When Li on Al's site next to S on N's site in wurtzite AlN (P63mc) is calculated with PBE0, the E_bind for Li_{Al}[+1] + S_{N}[+1] → (Li_{Al}–S_{N})[+2] (positive if bound) is 1.15 eV, the E_bind for Li_{Al}[0] + S_{N}[+1] → (Li_{Al}–S_{N})[+1] (positive if bound) is 1.21 eV, the E_bind for Li_{Al}[−1] + S_{N}[+1] → (Li_{Al}–S_{N})[0] (positive if bound) is 1.47 eV and the E_bind for Li_{Al}[−2] + S_{N}[+1] → (Li_{Al}–S_{N})[−1] (positive if bound) is 1.97 eV.